Simulation summary

Task: estimate the PET-OMat-S (machine-learned potential) result for intermetallic TiNbCu in #129 (remark: without LO-TO splitting).
Answer: highest-frequency Γ mode without LO–TO splitting 255 cm-1